Formula; Symmetry; Case; Method; Formation enthalpy [eV atom⁻¹]; lab value
RbLaHfZrO6; Amm2; 2 + 2 superlattice; PBE; -3.24; -
ScLuO3; P3m1; -; PBE; -3.52; -
NiSn; P6_3/mmc; -; MACE-MPA-0 (machine-learned potential); -0.25; NiSn (phase not stated): formation enthalpy -62.7 kJ/mol (298 K)
ZrAlFe4; Pmma; 2 + 2 superlattice; MACE-MPA-0 (machine-learned potential); -0.25; -